## wurtzite Al<sub>0.67</sub>Sc<sub>0.33</sub>N doped with 8.33% Gd on the cation sites, stress-free, one Al<sub>28</sub>Sc<sub>16</sub>Gd<sub>4</sub>N<sub>48</sub> SQS, homogeneous ferroelectric reversal along the path through the layered-hexagonal nonpolar reference
HSE06 on r2SCAN+rVV10 geometries results
remark: not checked against measurements
polarisation switching barrier: 104.6 meV per formula unit

## InGaZnO<sub>4</sub> in a low-density amorphous state at 4.75 g/cm³, Zn atom (bonded to 4 O; 3.15 Å from the defect) at an O vacancy holding one H (charge +1; as H on metal; the missing O was bonded to 1 In and 3 Zn; nearest metals Zn at 1.9 Å, In at 1.9 Å, Zn at 2.0 Å, Zn at 3.1 Å and Zn at 3.2 Å)
r²SCAN results
remark: not checked against measurements; a learned potential made the glass; without the cell's charged background, about 0.2 eV higher per unit of positive charge; with the core hole its sign may differ
Zn 1s binding energy shift in the initial-state approximation, relative to the Zn mean in the pristine film: -0.15 eV
Zn 1s BE shift (initial state only, same atom, defective minus pristine): -0.13 eV

## MoO(NH)(OH) on β-Mo<sub>2</sub>N(001) with both Mo and N atoms in the terminating layer
RPBE//rev-vdW-DF2 results
remark: the same calculation in rev-vdW-DF2 missed its lab check
energy of formation from Mo(s), NH<sub>3</sub>(g), H<sub>2</sub>O(g) and H<sub>2</sub>(g): -1.16 eV

## Si(100)-2×1 surface saturated with H–Si–Si–OH dimers, all oriented the same way within a row, O atom (in Cl2MoO2; bonded to Mo, and to Si of the surface) of reacted MoO2Cl2 (inserted into a surface Si-Si bond), coverage 0.85 × 10¹⁴ cm⁻²
HSE06 ΔSCF on r2SCAN+rVV10 geometries results
remark: its lab check passed, but had no case like this; other products may be lower; less sure, as electrons probably drifted into a level that the hole pulls down
O 1s core ionization energy (relative to the vacuum level of the surface with no adsorbate, calibrated using one experimental peak): 535.78 eV

## aqueous cleavage of the Al-N bond of [Al(OH)3-NH2]⁻ (a cluster model of AlN in an alkali) by F⁻, 3 extra explicit H2O, [etchant] = 1 M, incoming ligand coordinates to the metal first
ωB97M-V/SMD//B3LYP-D4 results
remark: this method missed its lab check; the change with temperature is unreliable; continuum solvation is poor at so high a charge; the metal has fewer neighbors than in many solids, so may react far more easily than its film; the metal may hold too few waters; ωB97M-V's barriers on metals are below measured ones
Gibbs energy of activation at 80 °C taken as the largest increase from the reactants or any preceding minimum: 41.6 kJ mol⁻¹
base-10 logarithm of the per-bond Eyring rate in s⁻¹ at 80 °C and an etchant concentration of 1 mol L⁻¹: 6.7

## amorphous In-Ga-Zn oxide (In:Ga:Zn = 4:2:3), O atom (bonded to 2 In and 2 Zn; 3.73 Å from the defect) at interstitial H (charge +1; as a hydroxyl; nearest metals Zn at 2.3 Å, In at 2.6 Å, In at 2.6 Å, Zn at 2.6 Å and In at 3.0 Å)
LAK on r2SCAN geometries results
remark: such values missed their lab check; a learned potential made the glass; the structure isn't a minimum in HSE06; includes a lasting rearrangement of the glass
NQCC C_Q for ¹⁷O: 2.63 MHz

## methylated amorphous SiO2 (a model of SiOCH), with 2.8 Si-CH3 and 1.4 OH per nm², carrying the product of Ru(chd)(CO)3 → Ru(chd)(CO)2* + CO, reaction Ru(chd)(CO)2* + H2 → Ru(chd)(CO)2(H2) (which leaves the surface), 1.45 nm² slab cell, gas phase at 10 Pa
transition-state theory on rev-vdW-DF2//r2SCAN+rVV10 results
remark: not checked against measurements; one patch of a glass that a learned potential made; the slab may have a lower form
log10 of the site-normalized net reaction rate in s⁻¹ at 150 °C, with competing channels neglected: 1.2
log10 of the site-normalized net reaction rate in s⁻¹ at 250 °C, with competing channels neglected: 1.9
log10 of the site-normalized net reaction rate in s⁻¹ at 350 °C, with competing channels neglected: 2.4
log10 of the site-normalized net reaction rate in s⁻¹ at 450 °C, with competing channels neglected: 2.7

## amorphous InGaZnO_x (In/Ga/Zn molar ratio 2/1/1), O atom (bonded to 2 In and 2 Zn at 2.06 to 2.16 Å), pristine, quenched model 2
HSE06 on r2SCAN geometries results
remark: such values missed their lab check; a learned potential made the glass
NQCC C_Q for ¹⁷O: -2.52 MHz

## gas-phase dissociative electron attachment e⁻ + SrMe → Sr + CH3⁻
CCSD(T)//ωB97X-D3(BJ) results
remark: not checked against measurements
0 K thermochemical limit for the reaction: 1.28 eV

## Cl atom transfer from adsorbed Al(CH<sub>3</sub>)<sub>3</sub>Cl to the Al-terminated θ-CuAl<sub>2</sub>(001) surface, leaving Al(CH<sub>3</sub>)<sub>3</sub>*
RPBE//rev-vdW-DF2 results
remark: no saddle, as the path falls straight to the products
activation energy along the proposed path, from the adsorbed reactant: 0.54 eV

## dissociation of an isolated IrI(CO)2 molecule into Ir(CO)2 and I⁻ upon capture of a free electron
PBE0-D3(BJ)//ωB97X-D3(BJ) results
remark: not checked against measurements
0 K thermochemical limit for the reaction: -0.06 eV

## adsorbed Ir monomer on Ti(0001) stretched biaxially by 3%
transition-state theory on RPBE with PBEsol's prefactor results
remark: not checked against measurements
jump rate per path along the easiest diffusion direction at 25 °C: 5.8e+07 s⁻¹
jump rate per path along the easiest diffusion direction at 100 °C: 4.9e+08 s⁻¹
jump rate per path along the easiest diffusion direction at 250 °C: 5.6e+09 s⁻¹
jump rate per path along the easiest diffusion direction at 400 °C: 2.2e+10 s⁻¹

## bare Mo(110), reaction MoO2Br2 → MoO2Br2* (between the inhibitors) at a full inhibitor layer of bis(dimethylamino)dimethylsilane (bound by SiMe2(NMe2)2 → SiC6H17N2* + ½ H2; 2.0 per nm²), 1.54 nm² cell, gas at 10 Pa
transition-state theory on r2SCAN+rVV10 results
remark: not checked against measurements; from a constrained structure, not a true saddle; the adsorbed precursor is ionized, so this holds only at about one per cell; the inhibitors move aside, over an unknown barrier; the top may be a constrained point on the way into the layer; with estimated vibrations
log10 of the attempt frequency for reaction from the adsorbed state in s⁻¹ at 400 °C: 12.4
log10 of the forward rate constant from the adsorbed state (s⁻¹) at 400 °C: 11.1

## OH-terminated m-HfO<sub>2</sub>(-111) (terminal OH: 2.3 nm⁻², bridging OH: 2.3 nm⁻²), C atom (bonded to 3 H and O; one of 4 alike) of intact adsorbed Hf(OMe)4, coverage 0.76 × 10¹⁴ cm⁻²
r2SCAN ΔSCF on r2SCAN+rVV10 geometries results
remark: not checked against measurements; a bond of the surface opens
C 1s BE shift referenced to C with 3 H and one O as bonded neighbours in Hf(OMe)4 vapour: -0.82 eV
initial-state part of the C 1s shift (relative to C bonded to 3 H and O in gaseous Hf(OMe)4): 0.42 eV
final-state (screening) part of the C 1s shift (relative to C bonded to 3 H and O in gaseous Hf(OMe)4): -1.24 eV

## silver (Ag) (space group #225), freestanding 1.23-nm-thick (100)-oriented thin film, 6 monolayers, 300 K, transport along [001]
PBEsol on rescaled r2SCAN geometries results
remark: not checked against measurements
ballistic conductance per unit width: 12.5 G₀/nm
ballistic electrical conductance divided by cross-section area: 0.795 ×10¹⁵ S/m²
ratio of ballistic conductance per cross-sectional area to that of the bulk: 0.914
σ/σ<sub>bulk</sub> in the constant relaxation time approximation with τ = τ<sub>bulk</sub>: 0.866

## amorphous InGaZnO_x (In/Ga/Zn molar ratio 3/2/1), O atom (bonded to 3 In and 1 Ga; 3.32 Å from the defect) at an O vacancy (charge 0; the missing O was bonded to 2 In and 1 Ga; nearest metals In at 1.8 Å, In at 2.3 Å, Ga at 2.6 Å, Ga at 3.0 Å and Ga at 3.3 Å)
HSE06 on r2SCAN geometries results
remark: such values missed their lab check; a learned potential made the glass; it may ionize in a larger cell
NQCC C_Q for ¹⁷O: -3.52 MHz

## C<sub>2</sub>H<sub>5</sub>* → CH<sub>3</sub>CH* + H* on Rh(211)
rev-vdW-DF2 results
length of the breaking C-H bond in the transition state: 1.63 Å
magnitude of the imaginary vibrational wavenumber at the saddle point, slab kept rigid: 770 cm⁻¹
net adsorbate charge at the transition state from Bader analysis: -0.13 e
zero-point vibrational energy correction to the forward reaction barrier: -0.11 eV

## the reaction SiH3Cl* → SiH2Cl* + H* on Si-terminated C54-TiSi2(111) precovered with 17.6 Ti per nm², 1.36 nm² cell
rev-vdW-DF2 results
remark: this method missed its lab check on clean surfaces' barriers; the program warned about an electronic state; the path may rise further; only an estimate, as no saddle converged; a reactant or product has no intact minimum; further bonds break past the saddle
transition-state energy referenced to the vapour-phase reactant: -0.53 eV

## a-As<sub>2</sub>Se<sub>3</sub>, reaction As-Se + H2O → As-OH + H-Se of one molecule with one As-Se bond, a single typical 2.5 Å bond between the attacked As (bound to 3 Se) and the leaving Se (bound to 2 As, bond angle 88°)
transition-state theory on r2SCAN+rVV10 results
remark: not checked against measurements; a learned potential made the glass; may be several orders of magnitude too high; the attacked bond doesn't fully break; no tunnelling or back reaction
log10 of the rate constant in s⁻¹ from the pre-reaction complex at 25 °C: -5.5
log10 of the rate in s⁻¹, normalized per bond, at the equilibrium gas loading for 1 bar and 25 °C: -14.5

## amorphous Ga<sub>2</sub>O<sub>3</sub>, Ga atom (bonded to 4 O; 3.80 Å from the defect) at an O vacancy holding one H (charge -1; as H on metal; the missing O was bonded to 4 Ga; nearest metals Ga at 1.9 Å, Ga at 2.1 Å, Ga at 2.2 Å, Ga at 2.3 Å and Ga at 3.2 Å)
HSE06 on r2SCAN geometries results
remark: such values missed their lab check; a learned potential made the glass; metals trap two of the electrons, and in HSE06 such forms are almost never as stable as charge +1
⁷¹Ga quadrupole coupling constant (C_Q): -18.7 MHz

## the gas-phase dissociation MoClBr3⁻ → MoClBr2 + Br⁻
ωB97M-V//ωB97X-D3(BJ) results
remark: not checked against measurements
ΔE<sub>diss</sub>(0 K): 2.44 eV

## Br in place of one Si atom 5.6 Å below the Si-terminated ZrSi2(021) surface, axes c < a < b
BEEF-vdW on rescaled rev-vdW-DF2 geometries results
remark: the same calculation in rev-vdW-DF2 missed its lab check on pure metals
incorporation energy of Br in place of Si (Br supplied by gaseous HBr minus ½ H<sub>2</sub>, displaced atom going to crystalline Si): 2.64 eV

## fluorine substituting for oxygen in amorphous indium zinc oxide with In:Zn = 1:5, on a fourfold-coordinated O site with Zn (2.00, 2.11 Å) and In (2.15, 2.21 Å) neighbors in the defect-free host
HSE06 (relaxed in HSE06) results
remark: a learned potential made the glass; not checked against measurements; one site in one model
energy of reaction of ½F<sub>2</sub> with the oxygen vacancy of charge 0 to give a filled site of charge +1 (Fermi level at the bottom of the conduction band, negative if energetically favourable): -4.59 eV
energy of reaction of ½F<sub>2</sub> with the oxygen vacancy of charge +2 to give a filled site of charge +1 (Fermi level at the bottom of the conduction band, negative if energetically favourable): -4.23 eV

## cobalt aluminide (CoAl) (space group #221), under uniaxial tension along [111], all other stress components relaxed
r²SCAN results
remark: run without spin, though a magnetic state lies lower at the highest stress
deformation energy ΔE at 15% strain in tension: 192.4 meV per atom
deformation energy ΔE at 17.5% strain in tension: 243.6 meV per atom
deformation energy ΔE at 20% strain in tension: 296.3 meV per atom
deformation energy ΔE at 22.5% strain in tension: 349.7 meV per atom
deformation energy ΔE at 25% strain in tension: 403.3 meV per atom
deformation energy ΔE at 27.5% strain in tension: 456.4 meV per atom